With TPSSh, we obtain for a Sn substitutional on P (Sn_P) in orthorhombic PNF2 in Cmc2_1 (1 in every 8 substituted) a calculated largest energy gap near the Fermi level of 3.677 eV, a calculated gap between the highest occupied and lowest unoccupied levels of 1.107 eV, a total magnetization of the cell of 1 μ_B and a maximum site-projected spin moment of 0.565 μ_B. Calculations on a Pt substitutional on Pd (Pt_Pd) in trigonal PdTiTe4 in P-3m1 (1 in every 4 substituted) with mBEEF (remark: doubtful: it includes the strain energy of another functional's geometry) yield a substitutional energy of -0.35 eV. Calculations on monoclinic BiAs3Se6 in P2_1/m with PET-MAD-S 1.6 (machine-learned potential) yield a mean atomic volume of 27.4 A^3/atom. Calculations on a Ga substitutional on In (Ga_In) (next to 4 Au and 2 Ni) in triclinic In4Au5Ni in P-1 (1 in every 12 substituted) with r2SCAN yield a substitutional energy of 0.15 eV. With r2SCAN, we obtain for a Mo substitutional on Ti (Mo_Ti) (next to 4 C and 2 N) in tetragonal Ti3HfC2N2 in P4/mmm (1 in every 12 substituted) a substitutional energy of 2.39 eV. Calculations on MgNi4Zn in F-43m with HISS yield a D(E) averaged from about 0.4 eV below to about 0.4 eV above EF of 0.571 states/eV per atom. Calculations on the (110) face of tetragonal Al4GaY5 in P4/mmm (7.5 Å slab) with HSE06 (remark: doubtful: it includes the strain energy of another functional's geometry) yield a surface energy of 1.21 J m-2. Calculations on neutral interstitial N (N_i) in trigonal Nb2Ta3HfN6 in P3m1 (pure-element reservoirs, 48-atom supercell) with PET-OMAD-S (machine-learned potential) yield a ΔEf of 3.93 eV. With PBEsol, we obtain for an Ir substitutional on Co (Ir_Co) in cubic AlCoRuTa in F-43m (1 in every 8 substituted) a D(E) averaged from about 0.4 eV below to about 0.4 eV above EF of 0.532 states/eV per atom, a spin polarization around the Fermi energy of 41.20 %, a total magnetization of the cell of 7.625 μ_B and a maximum site-projected spin moment of 1.221 μ_B. With LDA, we obtain for the (110) surface of Mg2NiCu in Fm-3m (4.3 Å film) a work function φ of 3.10 eV. With LDA, we obtain for a Ta substitutional on W (Ta_W) in double perovskite WZnBa2O6 (1 in every 4 substituted) a maximum site-projected spin moment of 0.055 μ_B. With HISS, we obtain for monoclinic VNb3Ta4C8 in P2/m a D(E) averaged from about 0.4 eV below to about 0.4 eV above EF of 0.284 states/eV per atom. With LDA, we obtain for the (010) surface of Ga2AlAsSe3 in Cm (7.7 Å film) (remark: doubtful: the cells may differ in a second way, such as a distortion that only some of them made, so their differences needn't come from the stated change) an ionisation energy of 5.90 eV. With GAM, we obtain for rhombohedral Cu2Ag5 in R-3m a D(E) averaged from about 0.4 eV below to about 0.4 eV above EF of 0.279 states/eV per atom. Calculations on a Pb substitutional on In (Pb_In) (site 1 of 3) in trigonal Ga3In3As2Sb4 in P3m1 (1 in every 9 substituted) with MACE-MPA-0 (machine-learned potential) yield a substitutional energy of 0.72 eV. Calculations on a neutral Ba vacancy (V_Ba) (site 2 of 3) in monoclinic Bi2Ba4O in P2_1/m (pure-element reservoirs, 28-atom supercell) with r²SCAN+D3(BJ) (remark: doubtful: the cell, or its vacuum, may be too small for this result) yield a ΔEf of 3.72 eV. Calculations on orthorhombic In5AgLa6 in Cmmm with optPBE-vdW yield a D(E) averaged from about 0.4 eV below to about 0.4 eV above EF of 0.935 states/eV per atom. Calculations on rhombohedral ScLaB2O6 in R-3 with TASK yield a calculated largest energy gap near the Fermi level of 5.961 eV and a calculated gap between the highest occupied and lowest unoccupied levels of 5.961 eV. With HSE06, we obtain for the (100) face of tetragonal ScCaSe2 in P4/nmm (6.0 Å slab) (remark: doubtful: it includes the strain energy of another functional's geometry) a surface energy of 0.82 J m-2. Calculations on monoclinic Al6BeP2As5 in C2 (two solute atoms far from each other) with r2SCAN yield a unit cell dimension a of 5.546 Å, a unit-cell parameter b of 38.93 Å, a lattice constant c of 5.546 Å and a minimum distance between the two beryllium atoms of 6.647 Å. With r²SCANh, we obtain for a S substitutional on O (S_O) (2-fold site) in rhombohedral Ga2CaAs2O7 in R32 (1 in every 21 substituted) a calculated largest energy gap near the Fermi level of 4.527 eV and a calculated gap between the highest occupied and lowest unoccupied levels of 4.527 eV. With r²SCAN+D3(BJ), we obtain for a 2D sheet of monoclinic Mo2NbTa2S10 in Cm (layer count 2) a nearest-neighbor distance averaged over all atoms of 2.428 Å, a thickness between the outermost atoms of 9.223 Å and an avg. interlayer spacing of 6.069 Å. With EAM (force field), we obtain for the (010) surface of WPt2 in Immm (9.9 Å film) a surface energy of 2.16 J m-2. Calculations on tetragonal EuBa3H4Cl4 in I4mm with PET-OMat-S (machine-learned potential) yield a Hill-averaged shear modulus GH of 17.77 GPa, a polycrystalline Young's modulus (Hill) of 45.07 GPa, a largest normal-mode wavenumber at the simulation cell's Brillouin-zone center of 888.3 1/cm, a ΔE_mix vs. P4/nmm EuHCl and P4/nmm BaHCl of 15.84 meV/atom, a Hill-averaged Poisson ratio of 0.268 and a polycrystalline longitudinal elastic wave velocity vl of 3.601 km s⁻¹. Calculations on the (100) face of tetragonal CuNpPO in P4/nmm (3.7 Å slab) with optPBE-vdW yield a D(E) averaged from about 0.2 eV below to about 0.2 eV above EF of 1.334 states/eV per atom, a spin polarization around the Fermi energy of 78.50 % and a maximum site-projected spin moment of 3.302 μ_B. With PBEsol, we obtain for Co substituting for Cu in Na5CuO2S in P4/mmm (1 in 4) a total magnetization of the cell of 2 μ_B and a maximum site-projected spin moment of 1.757 μ_B. Calculations on monoclinic V2Ta2C3 in C2/m with OFR2 yield a calculated band-gap energy of 0.00 eV. With PBEsol, we obtain for a neutral C interstitial in CoNiSi4 in Pmmn (24-atom cell) a D(E) averaged from about 0.4 eV below to about 0.4 eV above EF of 0.230 states/eV per atom. Calculations on the (110) face of tetragonal PtFeTi2Sb2 in I-42d (8.5 Å slab) with HSE06 yield a nearest-neighbor distance averaged over all atoms of 2.432 Å, a slab thickness between the outermost nuclei of 7.069 Å and a closest atom–atom distance of 2.196 Å. Calculations on Zr3S2Te4 in P3m1 with r²SCAN+D3(BJ)-ATM (remark: doubtful) yield a D(E) averaged from about 0.4 eV below to about 0.4 eV above EF of 0.191 states/eV per atom. With RS-DDH, we obtain for neutral antisite Sn on the Hf sublattice (Sn_Hf) in rhombohedral SnHfMg2O6 in R3 (supercell of 40 atoms) a calculated largest energy gap near the Fermi level of 6.067 eV and a calculated gap between the highest occupied and lowest unoccupied levels of 6.067 eV. With r2SCAN, we obtain for a S substitutional on O (S_O) (site 2 of 4) in rhombohedral ZnSc2O4 in R3m (1 in every 16 substituted) a unit cell dimension a of 6.275 Å, a lattice constant c of 15.17 Å, a mean dopant-site bond length (CN = 4) of 2.378 Å and a change in cell volume per atom of 3.960 %.